First-principles data

Calculations on Cu3TaTe4 (110)/WS2 (0001) with r2SCAN+rVV10 with HSE06 band edges yield a valence band offset (Cu3TaTe4 relative to WS2) of 0.857 eV and a conduction band offset (Cu3TaTe4 relative to WS2) of 0.986 eV.
With r2SCAN+rVV10 with HSE06 band edges, we obtain for Si2N2O (110)/SrO2 (001) a valence band offset (Si2N2O relative to SrO2) of 0.676 eV and a conduction band offset (Si2N2O relative to SrO2) of 2.62 eV.
With r2SCAN+rVV10 with HSE06 band edges, we obtain for I-42d AgInS2(101) on C2/c Ba2ZnO3(010) a valence band offset (AgInS2 relative to Ba2ZnO3) of -0.313 eV and a conduction band offset (AgInS2 relative to Ba2ZnO3) of -3.33 eV.
With r2SCAN+rVV10 with HSE06 band edges, we obtain for Tm2O3 (110)/cubic ZnS (110) (remark: 4f levels left out) a valence band offset (Tm2O3 relative to ZnS) of -1.74 eV and a conduction band offset (Tm2O3 relative to ZnS) of 0.496 eV.
Calculations on F-43m BP(110) on Pnma LaScO3(001), fit 2 with r2SCAN+rVV10 with HSE06 band edges yield a valence band offset (BP relative to LaScO3) of 3.85 eV and a conduction band offset (BP relative to LaScO3) of -0.0362 eV.
With r2SCAN+rVV10 with HSE06 band edges, we obtain for P213 RuSi(110) on F-43m GaN(110) a valence band offset (RuSi relative to GaN) of 1.91 eV and a conduction band offset (RuSi relative to GaN) of -0.399 eV.
Calculations on Pbam PbZrO3(011) on P63/mmc MoTe2(0001) with r2SCAN+rVV10 with HSE06 band edges yield a valence band offset (PbZrO3 relative to MoTe2) of -1.58 eV and a conduction band offset (PbZrO3 relative to MoTe2) of 0.748 eV.
With r2SCAN+rVV10 with HSE06 band edges, we obtain for P-3m1 SrMg2As2(10-11) on I-42d CuInSe2(110), fit 2 a valence band offset (SrMg2As2 relative to CuInSe2) of 0.393 eV and a conduction band offset (SrMg2As2 relative to CuInSe2) of 1.51 eV.
With r2SCAN+rVV10 with HSE06 band edges, we obtain for InGaO3 (0001)/WSe2 (0001) a valence band offset (InGaO3 relative to WSe2) of -3.70 eV and a conduction band offset (InGaO3 relative to WSe2) of -1.82 eV.
Calculations on Cs2P3 (111)/tetragonal GeO2 (110) with r2SCAN+rVV10 with HSE06 band edges yield a valence band offset (Cs2P3 relative to GeO2) of 3.78 eV and a conduction band offset (Cs2P3 relative to GeO2) of 1.42 eV.
Calculations on Na2HgO2 (001)/Y2MoO6 (110) with r2SCAN+rVV10 with HSE06 band edges yield a valence band offset (Na2HgO2 relative to Y2MoO6) of 2.09 eV and a conduction band offset (Na2HgO2 relative to Y2MoO6) of 1.55 eV.
With r2SCAN+rVV10 with HSE06 band edges, we obtain for SrTiO3 (100)/Ba2NF (10-14) a valence band offset (SrTiO3 relative to Ba2NF) of -1.89 eV and a conduction band offset (SrTiO3 relative to Ba2NF) of -0.389 eV.
With r2SCAN+rVV10 with HSE06 band edges, we obtain for Sb2S3 (100)/hexagonal GaN (11-20) a valence band offset (Sb2S3 relative to GaN) of 1.11 eV and a conduction band offset (Sb2S3 relative to GaN) of -0.307 eV.
With r2SCAN+rVV10 with HSE06 band edges, we obtain for CuInSe2 (110)/BaSnO3 (110) a valence band offset (CuInSe2 relative to BaSnO3) of 2.50 eV and a conduction band offset (CuInSe2 relative to BaSnO3) of 0.653 eV.
With r2SCAN+rVV10 with HSE06 band edges, we obtain for AlGaAs2 (112) [zincblende (110)]/ZnF2 (100) a valence band offset (AlGaAs2 relative to ZnF2) of 4.96 eV and a conduction band offset (AlGaAs2 relative to ZnF2) of 0.561 eV.
Calculations on cubic CuI (110)/CuGaS2 (110) with r2SCAN+rVV10 with HSE06 band edges yield a valence band offset (CuI relative to CuGaS2) of 0.114 eV and a conduction band offset (CuI relative to CuGaS2) of 0.486 eV.
Calculations on Sr2NBr (10-14)/SrAgP (0001) with r2SCAN+rVV10 with HSE06 band edges yield a valence band offset (Sr2NBr relative to SrAgP) of -1.51 eV and a conduction band offset (Sr2NBr relative to SrAgP) of 0.423 eV.
With r2SCAN+rVV10 with HSE06 band edges, we obtain for CdTe (100)/AgScO2 (01-12) a valence band offset (CdTe relative to AgScO2) of 1.48 eV and a conduction band offset (CdTe relative to AgScO2) of -0.749 eV.
Calculations on tetragonal ZrO2 (100)/InSb (110) with r2SCAN+rVV10 with HSE06 band edges yield a valence band offset (ZrO2 relative to InSb) of -3.53 eV and a conduction band offset (ZrO2 relative to InSb) of 1.95 eV.
With r2SCAN+rVV10 with HSE06 band edges, we obtain for CuRhO2 (01-12)/LiO (10-12) a valence band offset (CuRhO2 relative to LiO) of 0.800 eV and a conduction band offset (CuRhO2 relative to LiO) of -1.27 eV.
With r2SCAN+rVV10 with HSE06 band edges, we obtain for BaO2H2 (10-1)/CaCd2Sb2 (0001) a valence band offset (BaO2H2 relative to CaCd2Sb2) of -3.78 eV and a conduction band offset (BaO2H2 relative to CaCd2Sb2) of 2.12 eV.
With r2SCAN+rVV10 with HSE06 band edges, we obtain for InAs (100)/La4O4Se3 (100) a valence band offset (InAs relative to La4O4Se3) of 1.40 eV and a conduction band offset (InAs relative to La4O4Se3) of -0.533 eV.
With r2SCAN+rVV10 with HSE06 band edges, we obtain for CaB2O4 (001)/CuInSe2 (110) a valence band offset (CaB2O4 relative to CuInSe2) of -2.60 eV and a conduction band offset (CaB2O4 relative to CuInSe2) of 3.88 eV.
With r2SCAN+rVV10 with HSE06 band edges, we obtain for PbTe (100)/Ca4P2O (001) a valence band offset (PbTe relative to Ca4P2O) of 1.15 eV and a conduction band offset (PbTe relative to Ca4P2O) of -0.497 eV.